First-principles data

CuPtMgY [#216] | r2SCAN | mean atoms-in-molecules (AIM) charge on Y 1.68 e | mean atoms-in-molecules (AIM) charge on Mg 1.55 e | mean atoms-in-molecules (AIM) charge on Pt -2.29 e | mean atoms-in-molecules (AIM) charge on Cu -0.95 e
Cu₂(CH₄N₂S)(CN)₂ [#4] | r2SCAN | mean atoms-in-molecules (AIM) charge on Cu 0.66 e | mean atoms-in-molecules (AIM) charge on C 0.87 e | mean atoms-in-molecules (AIM) charge on N -1.39 e | mean atoms-in-molecules (AIM) charge on H 0.48 e | mean atoms-in-molecules (AIM) charge on S -0.25 e
LaNiPdSnSb [P4/nmm] | r2SCAN | mean atoms-in-molecules (AIM) charge on La 1.55 e | mean atoms-in-molecules (AIM) charge on Ni -0.62 e | mean atoms-in-molecules (AIM) charge on Pd -0.58 e | mean atoms-in-molecules (AIM) charge on Sn -0.09 e | mean atoms-in-molecules (AIM) charge on Sb -0.27 e
NiY₂S [#63] | r2SCAN | mean atoms-in-molecules (AIM) charge on Y 1.62 e | mean atoms-in-molecules (AIM) charge on Ni -1.54 e | mean atoms-in-molecules (AIM) charge on S -1.70 e
V3W2Ru [P4/mmm] | r2SCAN | mean atoms-in-molecules (AIM) charge on V 0.87 e | mean atoms-in-molecules (AIM) charge on W -0.71 e | mean atoms-in-molecules (AIM) charge on Ru -1.17 e
Sr2CaPd4Bi3 [P-4m2] | r²SCAN+rVV10 | mean atoms-in-molecules (AIM) charge on Sr 1.41 e | mean atoms-in-molecules (AIM) charge on Ca 1.32 e | mean atoms-in-molecules (AIM) charge on Pd -0.81 e | mean atoms-in-molecules (AIM) charge on Bi -0.29 e
Y₃GeOS [#11] | r2SCAN | mean atoms-in-molecules (AIM) charge on Y 1.78 e | mean atoms-in-molecules (AIM) charge on Ge -2.30 e | mean atoms-in-molecules (AIM) charge on O -1.45 e | mean atoms-in-molecules (AIM) charge on S -1.59 e
vacancy-ordered double perovskite PdRb₂Cl₆ | r²SCAN+rVV10 | mean atoms-in-molecules (AIM) charge on Rb 0.87 e | mean atoms-in-molecules (AIM) charge on Pd 1.04 e | mean atoms-in-molecules (AIM) charge on Cl -0.46 e
VMo2Cr6 [C2/m] | r2SCAN | mean atoms-in-molecules (AIM) charge on V 0.59 e | mean atoms-in-molecules (AIM) charge on Mo -0.53 e | mean atoms-in-molecules (AIM) charge on Cr 0.08 e
MgSe₂ [#166] | r2SCAN | mean atoms-in-molecules (AIM) charge on Mg 1.67 e | mean atoms-in-molecules (AIM) charge on Se -0.83 e
Ta3PdAu [I4mm] | r2SCAN | mean atoms-in-molecules (AIM) charge on Ta 0.55 e | mean atoms-in-molecules (AIM) charge on Pd -0.74 e | mean atoms-in-molecules (AIM) charge on Au -0.93 e
KLiB2Br8 [R-3] | r²SCAN+rVV10 | mean atoms-in-molecules (AIM) charge on K 0.88 e | mean atoms-in-molecules (AIM) charge on Li 0.92 e | mean atoms-in-molecules (AIM) charge on B 1.52 e | mean atoms-in-molecules (AIM) charge on Br -0.60 e